Relaxed structures from a DFT study of cyclo[CH2CH2CH2CH2CH2CH] adsorbed on Rh(100)

They can include metastable forms and reference structures, such as a clean host or a free molecule. Learned potentials proposed many of the starting structures, and made any amorphous part.

A slab (C6H11Rh80), relaxed in rev-vdW-DF2 with the first 48 atoms held:
97
Lattice="10.7803 0 0 0 10.7803 0 0 0 27.5" pbc="T T F"
Rh 0 0 6
Rh 2.695 0 6
Rh 5.39 0 6
Rh 8.085 0 6
Rh 0 2.695 6
Rh 2.695 2.695 6
Rh 5.39 2.695 6
Rh 8.085 2.695 6
Rh 0 5.39 6
Rh 2.695 5.39 6
Rh 5.39 5.39 6
Rh 8.085 5.39 6
Rh 0 8.085 6
Rh 2.695 8.085 6
Rh 5.39 8.085 6
Rh 8.085 8.085 6
Rh 1.347 1.347 7.906
Rh 4.043 1.347 7.906
Rh 6.738 1.347 7.906
Rh 9.433 1.347 7.906
Rh 1.347 4.043 7.906
Rh 4.043 4.043 7.906
Rh 6.738 4.043 7.906
Rh 9.433 4.043 7.906
Rh 1.347 6.738 7.906
Rh 4.043 6.738 7.906
Rh 6.738 6.738 7.906
Rh 9.433 6.738 7.906
Rh 1.347 9.433 7.906
Rh 4.043 9.433 7.906
Rh 6.738 9.433 7.906
Rh 9.433 9.433 7.906
Rh 0 0 9.811
Rh 2.695 0 9.811
Rh 5.39 0 9.811
Rh 8.085 0 9.811
Rh 0 2.695 9.811
Rh 2.695 2.695 9.811
Rh 5.39 2.695 9.811
Rh 8.085 2.695 9.811
Rh 0 5.39 9.811
Rh 2.695 5.39 9.811
Rh 5.39 5.39 9.811
Rh 8.085 5.39 9.811
Rh 0 8.085 9.811
Rh 2.695 8.085 9.811
Rh 5.39 8.085 9.811
Rh 8.085 8.085 9.811
Rh 1.348 1.346 11.729
Rh 4.04 1.346 11.727
Rh 6.74 1.348 11.731
Rh 9.432 1.351 11.734
Rh 1.347 4.042 11.732
Rh 4.042 4.043 11.732
Rh 6.737 4.043 11.743
Rh 9.43 4.045 11.745
Rh 1.349 6.738 11.731
Rh 4.044 6.736 11.733
Rh 6.737 6.737 11.745
Rh 9.433 6.739 11.74
Rh 1.349 9.437 11.728
Rh 4.044 9.432 11.73
Rh 6.741 9.43 11.734
Rh 9.432 9.434 11.732
Rh 5.378 2.675 13.546
Rh 0.013 8.093 13.549
Rh 2.697 0 13.557
Rh 5.393 0.002 13.554
Rh 8.085 0.004 13.556
Rh 10.779 0.001 13.556
Rh 0.007 2.69 13.553
Rh 2.693 2.696 13.555
Rh 8.087 2.692 13.569
Rh 0.006 5.391 13.554
Rh 2.696 5.39 13.556
Rh 5.378 5.386 13.562
Rh 8.084 5.403 13.622
Rh 2.692 8.083 13.555
Rh 5.377 8.102 13.557
Rh 8.099 8.099 13.571
H 5.627 4.401 15.627
H 5.809 6.99 15.601
C 8.276 5.475 15.719
H 8.204 7.668 15.72
H 7.871 3.334 15.848
H 9.383 5.393 15.762
C 7.84 6.798 16.333
C 7.643 4.273 16.407
C 6.14 4.412 16.628
C 6.34 6.921 16.589
H 6.118 7.862 17.117
H 5.745 3.537 17.168
C 5.786 5.714 17.343
H 8.38 6.92 17.298
H 8.139 4.143 17.394
H 4.693 5.805 17.454
H 6.21 5.695 18.364

A slab (C6H11Rh80), relaxed in rev-vdW-DF2 with the first 48 atoms held:
97
Lattice="10.7803 0 0 0 10.7803 0 0 0 27.5" pbc="T T F"
Rh 0 0 6
Rh 2.695 0 6
Rh 5.39 0 6
Rh 8.085 0 6
Rh 0 2.695 6
Rh 2.695 2.695 6
Rh 5.39 2.695 6
Rh 8.085 2.695 6
Rh 0 5.39 6
Rh 2.695 5.39 6
Rh 5.39 5.39 6
Rh 8.085 5.39 6
Rh 0 8.085 6
Rh 2.695 8.085 6
Rh 5.39 8.085 6
Rh 8.085 8.085 6
Rh 1.347 1.347 7.906
Rh 4.043 1.347 7.906
Rh 6.738 1.347 7.906
Rh 9.433 1.347 7.906
Rh 1.347 4.043 7.906
Rh 4.043 4.043 7.906
Rh 6.738 4.043 7.906
Rh 9.433 4.043 7.906
Rh 1.347 6.738 7.906
Rh 4.043 6.738 7.906
Rh 6.738 6.738 7.906
Rh 9.433 6.738 7.906
Rh 1.347 9.433 7.906
Rh 4.043 9.433 7.906
Rh 6.738 9.433 7.906
Rh 9.433 9.433 7.906
Rh 0 0 9.811
Rh 2.695 0 9.811
Rh 5.39 0 9.811
Rh 8.085 0 9.811
Rh 0 2.695 9.811
Rh 2.695 2.695 9.811
Rh 5.39 2.695 9.811
Rh 8.085 2.695 9.811
Rh 0 5.39 9.811
Rh 2.695 5.39 9.811
Rh 5.39 5.39 9.811
Rh 8.085 5.39 9.811
Rh 0 8.085 9.811
Rh 2.695 8.085 9.811
Rh 5.39 8.085 9.811
Rh 8.085 8.085 9.811
Rh 1.347 1.348 11.729
Rh 6.738 1.347 11.733
Rh 9.43 1.345 11.733
Rh 4.041 1.351 11.728
Rh 1.348 4.042 11.728
Rh 4.041 4.04 11.729
Rh 6.738 4.044 11.734
Rh 9.43 4.044 11.733
Rh 1.347 6.738 11.733
Rh 4.042 6.737 11.732
Rh 6.739 6.738 11.742
Rh 9.433 6.738 11.743
Rh 1.347 9.432 11.733
Rh 4.042 9.433 11.732
Rh 6.738 9.433 11.742
Rh 9.433 9.433 11.743
Rh 0.013 0.018 13.552
Rh 5.379 0.007 13.55
Rh 8.077 0.009 13.572
Rh 2.693 2.695 13.557
Rh 5.391 2.695 13.556
Rh 8.086 2.696 13.556
Rh 10.778 2.695 13.555
Rh 0.012 5.372 13.55
Rh 2.697 5.392 13.555
Rh 5.38 5.383 13.551
Rh 8.079 5.383 13.571
Rh 0.009 8.084 13.561
Rh 2.692 8.085 13.557
Rh 5.383 8.085 13.555
Rh 8.084 8.087 13.618
Rh 2.697 10.779 13.555
H 10.437 6.834 15.637
H 10.414 9.427 15.631
H 6.748 8.089 15.742
C 7.86 8.1 15.711
H 8.121 5.93 15.786
H 8.076 10.278 15.762
C 8.402 6.841 16.374
C 8.376 9.377 16.36
C 9.907 6.868 16.626
C 9.88 9.386 16.617
H 10.223 5.962 17.167
H 10.172 10.302 17.155
H 7.876 6.711 17.345
H 7.844 9.509 17.327
C 10.34 8.134 17.363
H 0.654 8.145 17.489
H 9.902 8.133 18.379

A slab (C6H11Rh80), relaxed in rev-vdW-DF2 with the first 48 atoms held:
97
Lattice="10.7803 0 0 0 10.7803 0 0 0 27.5" pbc="T T F"
Rh 0 0 6
Rh 2.695 0 6
Rh 5.39 0 6
Rh 8.085 0 6
Rh 0 2.695 6
Rh 2.695 2.695 6
Rh 5.39 2.695 6
Rh 8.085 2.695 6
Rh 0 5.39 6
Rh 2.695 5.39 6
Rh 5.39 5.39 6
Rh 8.085 5.39 6
Rh 0 8.085 6
Rh 2.695 8.085 6
Rh 5.39 8.085 6
Rh 8.085 8.085 6
Rh 1.347 1.347 7.906
Rh 4.043 1.347 7.906
Rh 6.738 1.347 7.906
Rh 9.433 1.347 7.906
Rh 1.347 4.043 7.906
Rh 4.043 4.043 7.906
Rh 6.738 4.043 7.906
Rh 9.433 4.043 7.906
Rh 1.347 6.738 7.906
Rh 4.043 6.738 7.906
Rh 6.738 6.738 7.906
Rh 9.433 6.738 7.906
Rh 1.347 9.433 7.906
Rh 4.043 9.433 7.906
Rh 6.738 9.433 7.906
Rh 9.433 9.433 7.906
Rh 0 0 9.811
Rh 2.695 0 9.811
Rh 5.39 0 9.811
Rh 8.085 0 9.811
Rh 0 2.695 9.811
Rh 2.695 2.695 9.811
Rh 5.39 2.695 9.811
Rh 8.085 2.695 9.811
Rh 0 5.39 9.811
Rh 2.695 5.39 9.811
Rh 5.39 5.39 9.811
Rh 8.085 5.39 9.811
Rh 0 8.085 9.811
Rh 2.695 8.085 9.811
Rh 5.39 8.085 9.811
Rh 8.085 8.085 9.811
Rh 1.344 1.345 11.734
Rh 4.04 1.346 11.731
Rh 9.433 1.349 11.731
Rh 6.735 1.352 11.728
Rh 1.345 4.043 11.731
Rh 4.045 4.041 11.727
Rh 6.737 4.041 11.729
Rh 9.433 4.047 11.734
Rh 1.348 6.738 11.743
Rh 4.043 6.738 11.732
Rh 6.739 6.737 11.732
Rh 9.436 6.741 11.746
Rh 1.348 9.432 11.745
Rh 4.041 9.431 11.733
Rh 6.736 9.433 11.731
Rh 9.432 9.434 11.74
Rh 8.071 0.008 13.548
Rh 2.706 5.371 13.545
Rh 2.708 0.017 13.56
Rh 10.765 0.016 13.571
Rh 0 2.701 13.555
Rh 2.692 2.698 13.554
Rh 5.388 2.695 13.557
Rh 8.086 2.696 13.556
Rh -0.001 5.389 13.568
Rh 5.392 5.392 13.555
Rh 8.079 5.386 13.553
Rh 0.001 8.102 13.625
Rh 2.707 8.081 13.564
Rh 5.389 8.085 13.556
Rh 8.079 8.087 13.554
Rh 5.393 10.779 13.555
H 2.486 7.202 15.64
H 2.235 9.786 15.601
C 10.589 8.197 15.722
H 10.599 10.392 15.703
H 9.485 8.085 15.765
H 0.272 6.071 15.876
C 0.207 9.537 16.324
C 0.474 7.02 16.424
C 1.972 7.205 16.642
C 1.701 9.707 16.587
H 1.891 10.657 17.111
H 2.395 6.346 17.186
C 2.289 8.521 17.348
H 10.439 9.654 17.285
H 10.764 6.89 17.413
H 3.378 8.645 17.461
H 1.863 8.496 18.369

A slab (C6H11Rh80), relaxed in rev-vdW-DF2 with the first 48 atoms held:
97
Lattice="10.7803 0 0 0 10.7803 0 0 0 27.5" pbc="T T F"
Rh 0 0 6
Rh 2.695 0 6
Rh 5.39 0 6
Rh 8.085 0 6
Rh 0 2.695 6
Rh 2.695 2.695 6
Rh 5.39 2.695 6
Rh 8.085 2.695 6
Rh 0 5.39 6
Rh 2.695 5.39 6
Rh 5.39 5.39 6
Rh 8.085 5.39 6
Rh 0 8.085 6
Rh 2.695 8.085 6
Rh 5.39 8.085 6
Rh 8.085 8.085 6
Rh 1.347 1.347 7.906
Rh 4.043 1.347 7.906
Rh 6.738 1.347 7.906
Rh 9.433 1.347 7.906
Rh 1.347 4.043 7.906
Rh 4.043 4.043 7.906
Rh 6.738 4.043 7.906
Rh 9.433 4.043 7.906
Rh 1.347 6.738 7.906
Rh 4.043 6.738 7.906
Rh 6.738 6.738 7.906
Rh 9.433 6.738 7.906
Rh 1.347 9.433 7.906
Rh 4.043 9.433 7.906
Rh 6.738 9.433 7.906
Rh 9.433 9.433 7.906
Rh 0 0 9.811
Rh 2.695 0 9.811
Rh 5.39 0 9.811
Rh 8.085 0 9.811
Rh 0 2.695 9.811
Rh 2.695 2.695 9.811
Rh 5.39 2.695 9.811
Rh 8.085 2.695 9.811
Rh 0 5.39 9.811
Rh 2.695 5.39 9.811
Rh 5.39 5.39 9.811
Rh 8.085 5.39 9.811
Rh 0 8.085 9.811
Rh 2.695 8.085 9.811
Rh 5.39 8.085 9.811
Rh 8.085 8.085 9.811
Rh 4.04 1.346 11.734
Rh 6.739 1.346 11.734
Rh 1.35 1.351 11.735
Rh 9.429 1.352 11.736
Rh 1.346 4.045 11.729
Rh 4.039 4.042 11.741
Rh 6.742 4.043 11.741
Rh 9.434 4.045 11.729
Rh 1.348 6.744 11.725
Rh 4.05 6.733 11.742
Rh 6.731 6.733 11.741
Rh 9.432 6.744 11.725
Rh 1.346 9.436 11.731
Rh 4.044 9.433 11.736
Rh 6.736 9.433 11.735
Rh 9.434 9.436 11.73
Rh 2.673 5.407 13.544
Rh 8.108 5.409 13.543
Rh 0 0.004 13.557
Rh 5.39 0.015 13.559
Rh 0.001 2.699 13.556
Rh 2.682 2.69 13.564
Rh 5.39 2.704 13.608
Rh 8.099 2.689 13.567
Rh 0 5.391 13.552
Rh 5.39 5.406 13.611
Rh 0 8.086 13.556
Rh 2.695 8.089 13.555
Rh 5.39 8.099 13.56
Rh 8.086 8.089 13.555
Rh 2.695 10.775 13.555
Rh 8.085 10.774 13.555
H 5.405 4.747 15.412
C 5.403 3.585 15.488
H 3.231 3.509 15.727
H 7.582 3.497 15.683
C 4.156 3.237 16.29
C 6.664 3.23 16.265
H 6.69 2.139 16.434
H 4.127 2.145 16.457
H 6.762 5.054 17.429
H 4.092 5.059 17.46
C 4.16 3.972 17.645
C 6.695 3.968 17.617
H 3.265 3.687 18.221
H 7.602 3.681 18.174
C 5.436 3.655 18.43
H 5.437 2.584 18.703
H 5.448 4.221 19.376

A slab (C6H11Rh80), relaxed in rev-vdW-DF2 with the first 48 atoms held:
97
Lattice="10.7803 0 0 0 10.7803 0 0 0 27.5" pbc="T T F"
Rh 0 0 6
Rh 2.695 0 6
Rh 5.39 0 6
Rh 8.085 0 6
Rh 0 2.695 6
Rh 2.695 2.695 6
Rh 5.39 2.695 6
Rh 8.085 2.695 6
Rh 0 5.39 6
Rh 2.695 5.39 6
Rh 5.39 5.39 6
Rh 8.085 5.39 6
Rh 0 8.085 6
Rh 2.695 8.085 6
Rh 5.39 8.085 6
Rh 8.085 8.085 6
Rh 1.347 1.347 7.906
Rh 4.043 1.347 7.906
Rh 6.738 1.347 7.906
Rh 9.433 1.347 7.906
Rh 1.347 4.043 7.906
Rh 4.043 4.043 7.906
Rh 6.738 4.043 7.906
Rh 9.433 4.043 7.906
Rh 1.347 6.738 7.906
Rh 4.043 6.738 7.906
Rh 6.738 6.738 7.906
Rh 9.433 6.738 7.906
Rh 1.347 9.433 7.906
Rh 4.043 9.433 7.906
Rh 6.738 9.433 7.906
Rh 9.433 9.433 7.906
Rh 0 0 9.811
Rh 2.695 0 9.811
Rh 5.39 0 9.811
Rh 8.085 0 9.811
Rh 0 2.695 9.811
Rh 2.695 2.695 9.811
Rh 5.39 2.695 9.811
Rh 8.085 2.695 9.811
Rh 0 5.39 9.811
Rh 2.695 5.39 9.811
Rh 5.39 5.39 9.811
Rh 8.085 5.39 9.811
Rh 0 8.085 9.811
Rh 2.695 8.085 9.811
Rh 5.39 8.085 9.811
Rh 8.085 8.085 9.811
Rh 1.347 1.35 11.734
Rh 4.043 1.345 11.729
Rh 6.737 1.346 11.728
Rh 9.435 1.349 11.732
Rh 1.346 4.043 11.743
Rh 4.043 4.042 11.732
Rh 6.738 4.043 11.733
Rh 9.432 4.043 11.743
Rh 1.347 6.739 11.741
Rh 4.044 6.738 11.732
Rh 6.739 6.737 11.733
Rh 9.432 6.737 11.744
Rh 1.347 9.433 11.733
Rh 4.044 9.436 11.728
Rh 6.739 9.433 11.729
Rh 9.436 9.43 11.734
Rh 8.073 2.676 13.549
Rh 2.707 8.093 13.55
Rh 0 0.002 13.556
Rh 2.694 0 13.556
Rh 5.392 0 13.557
Rh 8.088 0.001 13.555
Rh 0.005 2.69 13.571
Rh 2.704 2.689 13.552
Rh 5.388 2.696 13.555
Rh 0.001 5.396 13.62
Rh 2.702 5.391 13.555
Rh 5.393 5.39 13.557
Rh 8.075 5.388 13.562
Rh 0.01 8.096 13.572
Rh 5.388 8.084 13.555
Rh 8.073 8.102 13.554
H 8.399 4.225 15.637
H 8.477 6.817 15.629
C 0.222 5.427 15.713
H 1.332 5.392 15.745
H 10.692 3.265 15.804
H 0.054 7.61 15.752
C 10.43 4.185 16.385
C 10.514 6.718 16.355
C 8.925 4.25 16.629
C 9.011 6.766 16.614
H 8.584 3.353 17.17
H 8.744 7.69 17.151
H 0.27 6.845 17.32
H 0.168 4.053 17.359
C 8.52 5.527 17.362
H 7.426 5.567 17.486
H 8.957 5.518 18.378
